{"formula": "Cu", "sg": "Fm3̄m, No. 225", "case": "F-P complex formed by replacing two Cu atoms with one F and one P, 108-site supercell", "xc": "r2SCAN meta-GGA", "remark": "not checked against measurements; the two sharing one site, which wasn't tried, may be lower; only an order of magnitude, with no vibrational entropy", "common logarithm of the equilibrium pair formation constant at 100 °C (pairs over the product of unbound solutes, each normalised per host atom, at infinite dilution)": 3.9, "common logarithm of the equilibrium pair formation constant at 400 °C (pairs over the product of unbound solutes, each normalised per host atom, at infinite dilution)": 2.1}